Simulation summary

formula & space group & case & method & remark & result \\
\hline
Al3Pt2 & P-3m1 & oxygen interstitial adjacent to an aluminum monovacancy, Al vacancy at Wyckoff 1a & DFT-PBEsol & not checked against measurements; a lower pair with a displaced host atom isn't counted; only metastable, as the same atoms are lower as a pair & formation energy relative to that of O's most stable site (extreme Pt-rich limit, where a native defect costs no energy) 1.43 eV; formation energy relative to that of O's most stable site (extreme Al-rich limit, where a native defect costs no energy) 4.57 eV; formation energy relative to that of O's most stable site (chemical potentials midway between their two extremes) 2.69 eV \\
AlZr & Cmcm & oxygen interstitial adjacent to a zirconium monovacancy & RPBE & not checked against measurements; a lower pair with a displaced host atom isn't counted; only metastable, as the same atoms are lower as a pair & formation energy relative to that of O's most stable site (extreme Zr-rich limit, where a native defect costs no energy) 3.30 eV; formation energy relative to that of O's most stable site (extreme Al-rich limit, where a native defect costs no energy) 2.12 eV; formation energy relative to that of O's most stable site (chemical potentials midway between their two extremes) 2.71 eV \\